Crystal, Case, Theory, Remark, Result
near-interface N_O in an a-Al₂O₃/a-InGa₃Zn₂O₈ stack, "0.2 Å into the amorphous InGa3Zn2O8 from interface 1, at a site bonded to 1 Al + 1 Ga + 1 Zn", TASK, one site in one model; one charge is only metastable; the glass itself may hold the carrier; a nearby site is lower; a lower state of another sort isn't counted; includes a wider rearrangement of the stack; not converged with the cell's size; an unsure charge correction; its depth differs with its charge; the same calculation in HSE06 missed its lab check, (+5/+4) charge transition level above the VBM of amorphous InGa₃Zn₂O₈ -0.37 eV
N_O with added H near the a-HfO₂/a-InGa₃Zn₂O₈ interface, 0.6 Å into the amorphous InGa3Zn2O8 from interface 1, HISS, one site in one model; the glass itself may hold the carrier; the passivant doesn't stay bonded at the defect; includes a wider rearrangement of the stack; the same calculation in HSE06 missed its lab check, (+5/+4) charge transition level above the VBM of amorphous InGa₃Zn₂O₈ 2.88 eV; (+5/0) charge transition level above the VBM of amorphous InGa₃Zn₂O₈ 2.92 eV; (+4/0) charge transition level above the VBM of amorphous InGa₃Zn₂O₈ 2.93 eV